Calculations on Ti₂AuC in P4/nmm with DFT-LDA yield a total magnetic moment per atom of 0.00 μB/atom.
Calculations on Zn₂FeInO₅ in P6₃/mmc with HSE06 hybrid DFT yield a total magnetic moment per atom of 0.00 μB/atom.
Calculations on CaTiGe in P4/nmm with r2SCAN meta-GGA yield a total magnetic moment per atom of 0.52 μB/atom.
With r2SCAN meta-GGA, we obtain for La₄PdGa₁₂ in Im3̄m a total magnetic moment per atom of 0.00 μB/atom.
Calculations on Tl₃PS₄ in Pnma with r²SCAN+rVV10 yield a total magnetic moment per atom of 0.00 μB/atom.
Calculations on r-BS in R-3m with rev-vdW-DF2 yield a total magnetic moment per atom of 0.00 μB/atom.
With vdW-DF-cx, we obtain for Cs3TaP8 in I4/mcm a total magnetic moment per atom of 0.00 μB/atom.
With r2SCAN meta-GGA, we obtain for La3Ti2N6 in I4/mmm a total magnetic moment per atom of 0.00 μB/atom.